We ran HISS on (O2)_i in amorphous In–Ga–Zn–O (In:Ga:Zn = 4:1:1) (site: beside a void, species at charge 0: triplet O2, metal bonds: In at 2.49 Å for one O, none for the other O) (remark: a learned potential made the glass; not checked against measurements, and a related check on crystals missed; one site in one model) and found that its transition level (2-/0) below E_c is 1.17 eV.